When CoPt₂Ni (Pmmm, orthorhombic) is calculated with PET-OMat-S (machine-learned potential), the lowest q = 0 optical phonon frequency ν_opt (minus sign if imaginary) is 81.19 cm⁻¹.
We ran PBEsol on TiCrN₂ (P4/mmm, tetragonal) and found that its lowest q = 0 optical phonon frequency ν_opt (minus sign if imaginary) is 152.2 cm⁻¹.
When TaNb2P3 (Cc) is calculated with PET-OMAD-S (machine-learned potential), the lowest q = 0 optical phonon frequency ν_opt (minus sign if imaginary) is 114.6 cm⁻¹.
We ran PBE+D3(BJ) on BiSbSe₃ (R3m, rhombohedral) and found that its lowest q = 0 optical phonon frequency ν_opt (minus sign if imaginary) is 48.77 cm⁻¹.
When GeSi₃C₃Sn (P3m1, trigonal) is calculated with PET-OMat-S (machine-learned potential), the lowest q = 0 optical phonon frequency ν_opt (minus sign if imaginary) is 86.86 cm⁻¹.
When ordered BiBr₀.₅I₂.₅ (Cm, monoclinic) is calculated with PET-OMAD-S+D3(BJ) (machine-learned potential), the lowest q = 0 optical phonon frequency ν_opt (minus sign if imaginary) is 27.89 cm⁻¹.
When In₃Al₂AsSb₄ (R3m, rhombohedral) is calculated with PET-OMat-S (machine-learned potential), the lowest q = 0 optical phonon frequency ν_opt (minus sign if imaginary) is 25.88 cm⁻¹.
When MnCoB₄ (Pmm2, orthorhombic) is calculated with MACE-MPA-0 (machine-learned potential) (remark: doubtful: it relaxed to a cell whose proportions differ from the given one's by over 8%), the lowest q = 0 optical phonon frequency ν_opt (minus sign if imaginary) is 216.9 cm⁻¹.